First-principles data

DFT-r2SCAN run on RuIn2 (P4/mmm), (111) surface finished: surface energy = 1.18 J/m2
DFT-r2SCAN run on Ta₁₁OsSi₂₄ (131̄) (C2, monoclinic) finished: surface energy = 2.17 J/m2
DFT-r2SCAN run on Zr3Si2 (P4/mbm), (221) surface finished: surface energy = 2.09 J/m2
DFT-r2SCAN run on Ca₃Au₂Bi₂ (021) (Cmmm, orthorhombic) finished: surface energy = 0.61 J/m2